SrAmHfTiO6 (F-43m) by r2SCAN+U => sunlight absorbed by an opaque piece 83 %, daylight through a 10 nm film 94 %, mean interband ε2 from 800 to 2500 nm 4.2
copper nickel fluoride CuNiF2 (R-3m) by r2SCAN+U+rVV10 => sunlight absorbed by an opaque piece 56 %, daylight through a 10 nm film 73 %, width of hyperbolic range 1.31 eV, mean interband ε2 from 800 to 2500 nm 2.1
intermetallic Ca5Sn2 (Cccm) by DFT-r2SCAN => sunlight absorbed by an opaque piece 52 %, daylight through a 10 nm film 23 %, width of hyperbolic range 0.00 eV, mean interband ε2 from 800 to 2500 nm 11
Sr2Eu2P2O (I4/mmm) by r2SCAN+rVV10 => sunlight absorbed by an opaque piece 73 %, daylight through a 10 nm film 66 %, width of hyperbolic range 0.00 eV, mean interband ε2 from 800 to 2500 nm 6.6
Sc3C2F (Immm) by DFT-r2SCAN => sunlight absorbed by an opaque piece 65 %, daylight through a 10 nm film 45 %, width of hyperbolic range 0.00 eV, mean interband ε2 from 800 to 2500 nm 9.5
intermetallic Mo3Ga8 (C2/m) by DFT-r2SCAN => sunlight absorbed by an opaque piece 50 %, daylight through a 10 nm film 17 %, width of hyperbolic range 0.00 eV, mean interband ε2 from 800 to 2500 nm 11
ScPtAs (P-62m) by DFT-r2SCAN => sunlight absorbed by an opaque piece 50 %, daylight through a 10 nm film 22 %, width of hyperbolic range 0.00 eV, mean interband ε2 from 800 to 2500 nm 23
francium platinum phosphide FrPtP (P2_1/c) by r2SCAN+rVV10 => sunlight absorbed by an opaque piece 63 %, daylight through a 10 nm film 50 %, width of hyperbolic range 0.00 eV, mean interband ε2 from 800 to 2500 nm 14